DFT results

PBEsol run on CrPt2 in Fmmm, neutral B_i, 36-atom supercell, Cr-rich conditions (remark: doubtful: it relaxed to a cell whose proportions differ from the given one's by over 8%) finished: E_f = 0.89 eV
HSE06 run on Ga4Al3As7 in Imm2, neutral Al_i, relative to the pure elements, supercell of 28 atoms (remark: doubtful: it includes the strain energy of another functional's geometry) finished: E_f = 3.81 eV
r2SCAN run on Nb4MoGe3 in C2/c, neutral Ge_Mo, relative to the pure elements, supercell of 32 atoms finished: E_f = 1.37 eV
PET-MAD-S 1.6 (machine-learned potential) run on SrGa2Te4 in Cccm, neutral V_Te (site 1 of 2), relative to the pure elements, supercell of 28 atoms finished: E_f = 2.14 eV
PET-MAD-S 1.6 (machine-learned potential) run on HfZr2TaSe8 in P2/m, neutral Hf_Zr (site 2 of 2), relative to the pure elements, supercell of 24 atoms (remark: doubtful: it includes the strain energy of another functional's geometry) finished: E_f = 0.07 eV
LDA run on YAuBi2 in C2/m, neutral V_Bi (12-fold site), relative to the pure elements, supercell of 32 atoms (remark: doubtful: it includes the strain energy of another functional's geometry) finished: E_f = 1.08 eV
PET-OMat-S (machine-learned potential) run on Y6GeP2Se3 in P-1, neutral Se vacancy (site 1 of 2), 36-atom cell, from the pure elements finished: E_f = 4.27 eV
r2SCAN run on Fr2AgInCl6 in Fm-3m, neutral V_Fr, relative to the pure elements, supercell of 40 atoms finished: E_f = 5.40 eV
LDA run on Pb3S2Te in P-1, neutral V_Te, relative to the pure elements, supercell of 24 atoms (remark: doubtful: it includes the strain energy of another functional's geometry) finished: E_f = 2.00 eV
HSE06 run on HfZr2N in Immm, neutral O interstitial, 36-atom cell, from the pure elements (remark: doubtful: it includes the strain energy of another functional's geometry) finished: E_f = -5.08 eV
r2SCAN run on FrKCl2 in R-3m, neutral K interstitial, 28-atom cell, from the pure elements (remark: doubtful) finished: E_f = 1.94 eV
rMS-RPBEl run on Ga2B3N5 in Cm, neutral N vacancy (site 2 of 5), 30-atom cell, from the pure elements (remark: doubtful: it includes the strain energy of another functional's geometry) finished: E_f = 2.36 eV
r2SCAN run on PbCd5S2Se4 in Cm, neutral V_Cd (site 5 of 5), relative to the pure elements, supercell of 36 atoms finished: E_f = 3.03 eV
LDA run on Ca2MnPd9 in P4/mmm, neutral Pd vacancy (site 3 of 4), 24-atom cell, from the pure elements (remark: doubtful: it includes the strain energy of another functional's geometry) finished: E_f = 1.31 eV
HSE06 run on MgH4O2At2 in C2/m, neutral V_At, relative to the pure elements, supercell of 36 atoms finished: E_f = 3.73 eV
PBEsol run on ordered CsSrAs0.5Sb0.5 in P4mm, neutral Sr_i, relative to the pure elements, supercell of 24 atoms finished: E_f = 1.41 eV